Computed values

PET-OMat-S (machine-learned potential) run on trigonal MoWS4 [P-3m1, #164] (remark: doubtful: it includes the strain energy of another functional's geometry) finished: energy of formation = -0.84 eV/atom
LDA run on orthorhombic LaSbN2Br2 [Pmm2, #25] (remark: doubtful: it includes the strain energy of another functional's geometry) finished: energy of formation = -0.76 eV/atom
r2SCAN run on orthorhombic Al3Sc2GaN6 [Amm2, #38] finished: energy of formation = -1.40 eV/atom
optB88-vdW run on orthorhombic Ti3ZrSi2Ge2 [Pmm2, #25] (remark: doubtful: it includes the strain energy of another functional's geometry) finished: energy of formation = -0.41 eV/atom
LAK run on rhombohedral GaMg4Sb [R-3m, #166] (remark: doubtful: it includes the strain energy of another functional's geometry) finished: energy of formation = -0.18 eV/atom
PW91 run on trigonal ZrSiC2 [P3m1, #156] (remark: doubtful: it includes the strain energy of another functional's geometry) finished: energy of formation = -0.11 eV/atom
PBEsol run on SrCaHfZrO6 [F-43m] finished: energy of formation = -3.35 eV/atom
MACE-MPA-0 (machine-learned potential) run on cubic ZrHf3O8 [Pm-3m, #221] finished: energy of formation = -3.61 eV/atom